Formula & System & Method & Remark & Smallest bond length d(Cl–F) [angstrom] & d_max(Cl–F) [angstrom] & Height z (z = 0 at the top heavy atom of the adsorbate-free surface) [angstrom] \\
\hline
amorphous Al2O3 with 7.2 F per nm² & Cl atom (in a molecule with no bond to the surface; bonded to 2 F) of intact adsorbed ClF3, coverage 0.90 per nm² & r2SCAN+rVV10 & one small patch, and a learned potential made the glass; the surface is metastable, as it has a lower form; partly dissociated, with a bond stretched by over 18%; a bond of the surface opens & 1.61 & 1.62 & 0.7 \\